## Co9Ta2W(0001) surface (space group P-3m1, trigonal), 6.2 Å film
PET-OMat-S (machine-learned potential) results
surface formation energy: 2.43 J m-2

## URuSb (space group P-62m), Ir substituting for Ru (next to 3 Sb and 6 U), 1 in 9
DFT (PBEsol) results
substitution energy E_sub: -0.29 eV

## Al4Co3(10-11) surface (space group R-3m, rhombohedral), 6.8 Å film
DFT (r2SCAN) results
vacuum work function: 4.06 eV

## SrGaAlS4 (space group P4/nbm), (100) surface, 11.0 Å film
rev-vdW-DF2 results
calculated lowest direct band-gap energy E_dir: 2.629 eV

## Mg2Pd3Sn2(11-20) surface (space group R3m, rhombohedral), 11.2 Å film
DFT (r2SCAN) results
vacuum work function: 4.30 eV

## As2Ca3Hg2P2 (space group Cm, monoclinic)
vdW-DF3-opt1 results
D(E) averaged from about 0.4 eV below to about 0.4 eV above EF: 0.117 states/eV per atom

## Cd4ZnSe2Te3 (space group Imm2)
Stillinger-Weber (force field) results
remark: without LO-TO splitting
highest Γ-point phonon frequency: 265 cm⁻¹

## tetragonal rutile vanadium dioxide
DFT (LDA) results
D(E) averaged from about 0.2 eV below to about 0.2 eV above EF: 0.535 states/eV per atom
spin polarisation near the Fermi level: 83.35 %
largest local magnetic moment (spin contribution): 1.098 Bohr magnetons